Calculated properties

amorphous SiO$_2$ surface bearing 4.1 OH groups per nm², reaction O-H* + AlMe2(OiPr) → O-AlMe(OiPr)* + CH4 (AlMe2(OiPr) = isopropoxodimethylaluminium) at a full inhibitor layer of (dimethylamino)trimethylsilane (bound by SiMe3(NMe2) + H* → SiC3H9* + C2H7N; 2.8 per nm²), less one molecule per cell,, 1.45 nm² surface unit cell, gas-phase pressure of 10 Pa / transition-state theory on r2SCAN+rVV10 (remark: not checked against measurements; an unconfirmed saddle; one patch of a glass that a learned potential made; the separated products may be too high; the slab has a lower form; with estimated vibrations) / log10 of the net rate per site in s⁻¹, ignoring competing reactions (150 °C) 2.8 / log10 of the net rate per site in s⁻¹, ignoring competing reactions (250 °C) 1.7 / log10 of the net rate per site in s⁻¹, ignoring competing reactions (350 °C) 1.0
a-Si$_3$N$_4$ slab terminated by NH$_2$ (4.3 nm⁻²) and NH (4.3 nm⁻²), reaction RuCpEt(CO)2 → RuC9H10O2* (in which the surface's Si-N bond parts; RuCpEt(CO)2 = dicarbonyl(cyclopentadienyl)(ethyl)ruthenium) at a full inhibitor layer of acetylacetone (enol) (bound by Hacac + NH2* → C5H7O2* + NH3; 3.4 per nm²), less one molecule per cell,, 1.16 nm² surface unit cell, gas-phase pressure of 10 Pa / transition-state theory on ωB97M-V//r2SCAN+rVV10 (remark: not checked against measurements; its edge-sharing tetrahedra may be unusually reactive; one patch of a glass that a learned potential made; the product can fall back, so it assumes a further step that takes 1 s; the slab has a lower form; with estimated vibrations) / log10 of the net rate per site in s⁻¹, ignoring competing reactions (150 °C) -24.1 / log10 of the net rate per site in s⁻¹, ignoring competing reactions (250 °C) -22.5 / log10 of the net rate per site in s⁻¹, ignoring competing reactions (350 °C) -21.3
bare Ru(0001), reaction [C5H7O2]* + Ru(tmm)(CO)3 → [C5H7O2]Ru(tmm)(CO)2* + CO (Ru(tmm)(CO)3 = tricarbonyl(trimethylenemethane)ruthenium) at a full inhibitor layer of acetylacetone (enol) (bound by Hacac → C5H7O2* + ½ H2; 2.5 per nm²), 1.57 nm² cell, gas at 10 Pa / transition-state theory on r2SCAN+rVV10 (remark: not checked against measurements; with estimated vibrations) / log10 of the net rate per site in s⁻¹, ignoring competing reactions (150 °C) -13.8 / log10 of the net rate per site in s⁻¹, ignoring competing reactions (250 °C) -11.4 / log10 of the net rate per site in s⁻¹, ignoring competing reactions (350 °C) -9.7
amorphous MoO$_3$ with 4.1 × 10¹⁴ OH/cm² (model of Mo native oxide), reaction OH* + AcOH → OAc* + H2O (AcOH = acetic acid), 1.46 nm² surface unit cell, gas-phase pressure of 10 Pa / transition-state theory on optB88-vdW//r2SCAN+rVV10 (remark: r2SCAN+rVV10 missed its lab check on sticking probabilities; a lower path may exist; one patch of a glass that a learned potential made) / log10 of the net rate per site in s⁻¹, ignoring competing reactions (150 °C) 3.5 / log10 of the net rate per site in s⁻¹, ignoring competing reactions (250 °C) 3.2 / log10 of the net rate per site in s⁻¹, ignoring competing reactions (350 °C) 2.7 / log10 of the net rate per site in s⁻¹, ignoring competing reactions (450 °C) 2.2
amorphous Al$_2$O$_3$ surface bearing 7.2 OH groups per nm², reaction Hthd → thd* + H* (by O-H scission; Hthd = 2,2,6,6-tetramethyl-3,5-heptanedione (enol)), 2.22 nm² surface unit cell, gas-phase pressure of 10 Pa / transition-state theory on HSE06-D3(BJ)//r2SCAN+rVV10 (remark: r2SCAN+rVV10 missed its lab check on sticking probabilities; one patch of a glass that a learned potential made; the product can fall back, so it assumes a further step that takes 1 s; the slab has a lower form; with estimated vibrations) / log10 of the net rate per site in s⁻¹, ignoring competing reactions (150 °C) -9.7 / log10 of the net rate per site in s⁻¹, ignoring competing reactions (250 °C) -9.8 / log10 of the net rate per site in s⁻¹, ignoring competing reactions (350 °C) -10.7 / log10 of the net rate per site in s⁻¹, ignoring competing reactions (450 °C) -11.4
bare (110) face of molybdenum, reaction Hf(NMe2)4 → C8H23HfN4* + H* (by C-H scission; Hf(NMe2)4 = tetrakis(dimethylamido)hafnium) at a full inhibitor layer of butanal (bound by butanal → C4H7O* + ½ H2; 5.9 per nm²), 1.54 nm² surface unit cell, gas-phase pressure of 10 Pa / transition-state theory on optB88-vdW//r2SCAN+rVV10 (remark: not checked against measurements; a higher saddle may lie on the way; a product has no bond to the surface, and might desorb; with estimated vibrations) / log10 of the net rate per site in s⁻¹, ignoring competing reactions (150 °C) -33.4 / log10 of the net rate per site in s⁻¹, ignoring competing reactions (250 °C) -28.2 / log10 of the net rate per site in s⁻¹, ignoring competing reactions (350 °C) -24.6
hydroxylated ZrO$_2$($\bar{1}$11) in the monoclinic phase, with 4.5 bridging OH/nm², reaction O-H* + Ru(tmm)(CO)3 → O-Ru(CO)3(tmm·H)* (Ru(tmm)(CO)3 = tricarbonyl(trimethylenemethane)ruthenium) at a full inhibitor layer of bis(dimethylamino)dimethylsilane (bound by SiMe2(NMe2)2 + H* → SiC4H12N* + C2H7N; 2.3 per nm²), 1.33 nm² surface unit cell, gas-phase pressure of 10 Pa / transition-state theory on ωB97M-V//r2SCAN+rVV10 (remark: not checked against measurements; from a constrained structure, not a true saddle; other bonds change too; the final products' energy is unknown; the reference layer relaxed to a lower form; with estimated vibrations) / log10 of the net rate per site in s⁻¹, ignoring competing reactions (150 °C) -51.0 / log10 of the net rate per site in s⁻¹, ignoring competing reactions (250 °C) -41.3 / log10 of the net rate per site in s⁻¹, ignoring competing reactions (350 °C) -34.7
bare (110) face of tungsten, reaction HfCp(NMe2)3 → C11H22HfN3* + H* (by C-H scission; HfCp(NMe2)3 = (cyclopentadienyl)tris(dimethylamido)hafnium) at a full inhibitor layer of trimethoxy(propyl)silane (bound by Si(nPr)(OMe)3 → SiC5H13O2* + CH2O* + ½ H2; 2.0 per nm²), less one molecule per cell,, 1.48 nm² surface unit cell, gas-phase pressure of 10 Pa / transition-state theory on optB88-vdW//r2SCAN+rVV10 (remark: not checked against measurements; assumes that the H is carried off; the reference layer relaxed to a lower form; with estimated vibrations) / log10 of the net rate per site in s⁻¹, ignoring competing reactions (150 °C) 4.1 / log10 of the net rate per site in s⁻¹, ignoring competing reactions (250 °C) 3.7 / log10 of the net rate per site in s⁻¹, ignoring competing reactions (350 °C) 2.2
amorphous TiO$_2$ surface bearing 4.1 OH groups per nm², reaction O-H* + MoCl5 → O-MoCl4* + HCl at a full inhibitor layer of trimethoxy(propyl)silane (bound by Si(nPr)(OMe)3 + H* → SiC5H13O2* + CH4O; 2.0 per nm²), less one molecule per cell,, 1.46 nm² surface unit cell, gas-phase pressure of 10 Pa / transition-state theory on optB88-vdW//r2SCAN+rVV10 (remark: not checked against measurements; one patch of a glass that a learned potential made; with estimated vibrations) / log10 of the net rate per site in s⁻¹, ignoring competing reactions (250 °C) 2.5 / log10 of the net rate per site in s⁻¹, ignoring competing reactions (400 °C) 2.7 / log10 of the net rate per site in s⁻¹, ignoring competing reactions (550 °C) 2.1
pristine (100) surface of TiN, reaction Mo(NtBu)2(NMe2)2 → Mo(NtBu)2(NMe2)* + NMe2* (Mo(NtBu)2(NMe2)2 = bis(tert-butylimido)bis(dimethylamido)molybdenum) at a full inhibitor layer of butylphosphonic acid (bound by BuPO3H2 → PC4H10O3* + ½ H2; 5.6 per nm²), 1.78 nm² surface unit cell, gas-phase pressure of 10 Pa / transition-state theory on rev-vdW-DF2//r2SCAN+rVV10 (remark: not checked against measurements; a surface atom is drawn up, over an unknown barrier; from a constrained structure, not a true saddle; its electronic state is in doubt; the final products' energy is unknown; the inhibitors move aside, over an unknown barrier; with estimated vibrations) / log10 of the net rate per site in s⁻¹, ignoring competing reactions (150 °C) -117.0 / log10 of the net rate per site in s⁻¹, ignoring competing reactions (250 °C) -96.0 / log10 of the net rate per site in s⁻¹, ignoring competing reactions (350 °C) -81.8
bare (111) face of copper, reaction [C6H13S]* + HfCl4 → Cl* + [C6H13S]HfCl3 at a full inhibitor layer of hexanethiol (bound by HexSH → C6H13S* + ½ H2; 6.1 per nm²), less one molecule per cell,, 1.48 nm² surface unit cell, gas-phase pressure of 10 Pa / transition-state theory on r2SCAN+rVV10 (remark: not checked against measurements; from a constrained structure, not a true saddle; the products lie above the transition state; the top may be a constrained point on the way into the layer; with estimated vibrations) / log10 of the net rate per site in s⁻¹, ignoring competing reactions (150 °C) -8.1 / log10 of the net rate per site in s⁻¹, ignoring competing reactions (250 °C) -6.7 / log10 of the net rate per site in s⁻¹, ignoring competing reactions (350 °C) -5.6
amorphous HfO$_2$ surface bearing 6.7 OH groups per nm², reaction GaMe3 → GaMe2* + Me* (GaMe3 = trimethylgallium), 1.19 nm² surface unit cell, gas-phase pressure of 10 Pa / transition-state theory on optB88-vdW//r2SCAN+rVV10 (remark: r2SCAN+rVV10 missed its lab check on sticking probabilities; one patch of a glass that a learned potential made; the product can fall back, so it assumes a further step that takes 1 s; with estimated vibrations) / log10 of the net rate per site in s⁻¹, ignoring competing reactions (150 °C) -6.1 / log10 of the net rate per site in s⁻¹, ignoring competing reactions (250 °C) -7.8 / log10 of the net rate per site in s⁻¹, ignoring competing reactions (350 °C) -8.9 / log10 of the net rate per site in s⁻¹, ignoring competing reactions (450 °C) -9.8